Computed values

formula, space group, theory, remark, ΔHf [eV/atom], measured
FePd2Ga, P4/mmm, PBEsol, -, -0.29, -
Sc3InO6, R3, r2SCAN, -, -3.35, -
Sn3TiTeSe7, Cm, mBEEF, doubtful: it includes the strain energy of another functional's geometry, -0.43, -
Hg3Zn5S6Se2, P3m1, LDA, doubtful: it includes the strain energy of another functional's geometry, -0.57, -
La4PTe3, Cmmm, LDA, doubtful: it includes the strain energy of another functional's geometry, -1.61, -
Cu2InSn, Pmc21, MS1, doubtful: it includes the strain energy of another functional's geometry, -0.01, -
V5RuGe2, P-4m2, HSE06, -, -0.56, -
TiMnCrO6, P312, SCAN, not the ground state; doubtful: it includes the strain energy of another functional's geometry, -2.52, -
Cs3RbOCl2, Immm, HSE06, -, -1.56, -
RuCo4Ni, P3m1, PBEsol, -, 0.09, -
La4AsSe3, R-3m, PBEsol, -, -1.93, -
MgSc2SiS6, R-3, SevenNet-0 (machine-learned potential), -, -1.29, -
Co2P, Fm-3m, SevenNet-l3i5 (machine-learned potential), -, -0.53, Co2P (Pnma): formation enthalpy = -44.8 kcal/mol (298 K)
HfMgTi2P2, I4mm, revTPSS, doubtful: it includes the strain energy of another functional's geometry, -0.87, -
Ag2Ga2Se3S, Fmm2, PET-MAD-S 1.6 (machine-learned potential), -, -0.42, -
Ag5S2Cl, C2/m, HSE06, -, -0.22, -
BaPbPCl, R3m, PBEsol, -, -1.22, -
LuBiO4, P2/c, PBEsol, -, -2.09, -
CsReF6, R-3m, PBEsol, -, -2.41, -
Zn8Se3Te5, P3m1, optB88-vdW, doubtful: it includes the strain energy of another functional's geometry, -0.52, -
Ca2ZrO4, I4/mmm, HSE06, -, -3.20, -
IrCu2Al4, Cmmm, LDA, -, -0.50, -
Ta7Cu6, R-3m, PET-OMat-S (machine-learned potential), -, 0.02, -
Bi6GeTe3Se2, C2/m, LDA, doubtful: it includes the strain energy of another functional's geometry, -0.09, -
Pb5Si4C3, Pm, r2SCAN, -, 0.65, -
MgScPd2, Cmmm, PBEsol, -, -0.80, -
K2VI5Br, I4mm, HSE06, -, -1.16, -
Lu4FeMg3, P4/mmm, GAM, doubtful: it relaxed to a cell whose proportions differ from the given one's by over 8%, 0.07, -
WMn4, I4/m, BEEF-vdW, doubtful: it includes the strain energy of another functional's geometry, 0.12, -
Mn3Pt, P63/mmc, PBEsol, -, -0.24, -
Y2Co5P2, P4/mmm, PBEsol, -, -0.61, -
double perovskite Sr2CaIrO6, -, r2SCAN, not the ground state, -2.36, -